Computed values

Compound  Space group  Theory  Result
orthorhombic manganese palladium oxide MnPdO<sub>3</sub>  Fddd  r2SCAN+U  density 5.95 g/cm³; energy above competing phases 253 meV/atom
tetragonal cesium manganese chromium fluoride CsMnCrF<sub>6</sub>  P4<sub>1</sub>22  r2SCAN+U  volume 16.4 Å³/atom
orthorhombic lutetium cobalt silicide LuCoSi<sub>2</sub>  Cmcm  DFT-r2SCAN  formation energy -0.66 eV/atom
monoclinic actinium copper iridium oxide Ac<sub>4</sub>Cu<sub>3</sub>IrO<sub>12</sub>  C2/m  DFT-r2SCAN  largest atomic moment 0.69 μB; magnetisation 0.00 T; size of the spin polarisation at Fermi level 0.0 %
orthorhombic rubidium thallium sulfide RbTlS  Pnma  r2SCAN+rVV10  bulk modulus 20 GPa
LuTiO3  Pnma  r2SCAN+U+rVV10  formation energy -3.58 eV/atom
In3GaAl2O9  Cm  DFT-r2SCAN  computed least direct gap 2.79 eV
monoclinic calcium oxide CaO<sub>2</sub>  C2/c  r2SCAN+rVV10  computed band gap 3.69 eV